Computed values

| Crystal | Symmetry | Case | Theory | Remark | Result |
|---|---|---|---|---|---|
| Si5C | P2/m | -1.5% biaxial strain in the (001) plane | GGA-PBEsol | - | calculated band-gap energy 0.00 eV |
| TaNb3Co2Si4 | Cm | - | PET-OMat-S (machine-learned potential) | - | bulk modulus B0 205 GPa |
| In3S4SbTe2 | Cm | +0.8% uniaxial strain along [001] | HSE | - | calculated band-gap energy 2.30 eV |
| AlB4N5 | I-4 | -3% uniaxial strain along [001] | GFN1-xTB (tight binding) | - | effective mass of electrons 2.12 m_e |
| BiBrClO4SbSr2 | Pm | at 2 GPa | r²SCAN | - | average volume per atom 21.2 Å3/atom |
| BaPb3O4 | Cmmm | - | r2SCAN+rVV10 | doubtful: it includes the strain energy of another functional's geometry | heat of formation -1.55 eV per atom |
| Ge2LaNiRu | I-4m2 | - | PBEsol+U | - | average volume per atom 17.7 Å3/atom |
| chromium(II) sulfide | P63/mmc | +2.4% biaxial strain in the (0001) plane, other dimensions held | r²SCAN | - | magnetization M 0.00 μ_B/atom |